DFT results

Formula  Case  Functional  Remark  Weight of the assigned motion in the band [%]
α-cristobalite SiO2(101) surface with 4.9 single silanol groups per nm²  band of the bend of OH bonded to Si (mixed with the Si-O stretch of OH bonded to Si; motion of the slab's own bonds; the lower in wavenumber of 2 such; one mode per cell) at the reacting site before the step In-O-H* + HfCl4 → In-O-HfCl3* + HCl (earlier: InMe3 binds at O-H and loses Me as CH4, then H2O replaces the grafted group's Me with OH, releasing CH4 (twice)), 1.6 nm² cell  r2SCAN+rVV10  -  61
Si(100)-(2×1):H with one H bonded to each Si of every dimer  band of the bend of CH bonded to two C and Ru (mixed with the C-C stretch of CH bonded to two C and Ru; the 3rd highest in wavenumber of 5 such; 3 modes per cell) at the reacting site after the step Si-H* + Ru(EtCp)(dmpd) → Si-Ru(EtCp)* + Hdmpd (dmpd = 2,4-dimethylpentadienyl), 1.2 nm² cell  r2SCAN+rVV10  the product may have lower forms  58
β-Si3N4(0001) with 6.0 NH2/nm² and 6.0 NH/nm²  band of the rock of NH2 bonded to Si (2 modes per cell) at the reacting site after the step N-H* + Mo(NtBu)2(NMe2)2 → N-Mo(NtBu)2(NMe2)* + HNMe2, 1.5 nm² cell  r2SCAN+rVV10  the product may have lower forms  73
amorphous InGaZnO4 surface carrying 6.9 × 10¹⁴ OH/cm²  band of the bend of OH bonded to two Zn (mixed with the bend of OH bonded to Ga; the higher in wavenumber of 2 such; one mode per cell) at the reacting site after the step O-HfCl3* + H2O → O-HfCl2(OH)* + HCl (earlier: HfCl4 binds at O-H and loses Cl as HCl), 1.2 nm² cell  r2SCAN+rVV10  one small patch, and a learned potential made the glass; other bonds also changed, which the equation doesn't show; the product may have lower forms  61